[CCSD(T)//PBE0-D3(BJ)] gas-phase reaction InH2Cl → InH + HCl (remark: not checked against measurements): enthalpy change of the reaction at 298 K = 113.0 kJ/mol
[PW6B95-D3(BJ)//ωB97X-D3(BJ)] gas-phase reaction Hf(CH3O)(MeCp)2(CH3) + SiH3NHSiH3 → Hf(N(SiH3)2)(CH3O)(MeCp)(CH3) + MeCpH, second reactant: a molecular model of an imide bridge; surface modeled: silicon nitride; MeCpH: 1-methylcyclopentadiene (remark: not checked against measurements): ΔH of reaction at 298 K = 48.5 kJ/mol